formula & theory & result \\
\hline
Σ27 (552)[1-10] symmetric tilt grain boundary in bcc Mo & r²SCAN & minimum Mo-Mo distance 2.42 Å \\
the (11-22) twin boundary in WC-type MoP & r²SCAN & minimum Mo-Mo distance 3.01 Å; smallest distance between an molybdenum atom and any phosphorus atom 2.37 Å; minimum P-P distance 2.60 Å \\